Calculated properties

Q: What does PBE+D3(BJ) give for ordered Hf0.5Zr0.5S2 (P2/m, #10)?
A: The shortest distance from Hf to its first shell of neighbours is 2.538 Å and the longest distance from Hf to its first shell of neighbours is 2.542 Å.

Task: estimate the PBEsol result for ordered Hf0.5Zr0.25Ti0.25N (Cm, #8).
Answer: shortest distance from Hf to its first shell of neighbours 2.194 Å and longest distance from Hf to its first shell of neighbours 2.268 Å